Simulation summary

When tetragonal ordered HgS0.2Se0.8 in I-4m2 is calculated with PET-MAD-S 1.6 (machine-learned potential), the compression modulus is 47 GPa.